Q: What does r²SCAN+rVV10 give for SrSbF5 (Pbcm, #57)?
A: The STH binding energy is 1.34 eV and the STH level depth is 3.11 eV.

Q: What does r²SCAN+rVV10 give for CrVO4-type InVO4?
A: The STH binding energy is 0.27 eV and the STH level depth is 1.11 eV.

Q: What does DFT-r2SCAN give for Ba(BrO3)2 (C2/c, #15)?
A: The STH binding energy is 0.87 eV and the STH level depth is 2.53 eV.

Task: estimate the DFT-r2SCAN result for ordered Cs0.4Li0.6F (P321, #150).
Answer: STH binding energy 1.42 eV and STH level depth 4.07 eV

Q: What does DFT-r2SCAN give for Li2MoO4 (Fd-3m)?
A: The STH binding energy is 0.61 eV and the STH level depth is 1.63 eV.

Q: What does DFT-r2SCAN give for hexagonal Y2O2S (P-3m1, #164) (remark: no self-trapped carrier was found)?
A: The STH binding energy is 0.00 eV.

Q: What does DFT-r2SCAN give for LiYF4 (I41/a)?
A: The STH binding energy is 1.80 eV and the STH level depth is 4.26 eV.

Q: What does DFT-r2SCAN give for Cs2SnF6 (P-3m1, #164)?
A: The STH binding energy is 1.72 eV and the STH level depth is 4.39 eV.

Q: What does DFT-r2SCAN give for δ-BiB3O6?
A: The STH binding energy is 0.55 eV and the STH level depth is 2.07 eV.

Q: What does r²SCAN+rVV10 give for ZnSO4 (Cmcm, #63)?
A: The STH binding energy is 0.55 eV and the STH level depth is 1.98 eV.

Task: estimate the DFT-r2SCAN result for Ca6TeO6(O2)3 (R-3, #148).
Answer: STH binding energy 1.03 eV and STH level depth 2.31 eV

Q: What does DFT-r2SCAN give for CsAlO2 (Fd-3m, #227)?
A: The STH binding energy is 0.36 eV and the STH level depth is 1.05 eV.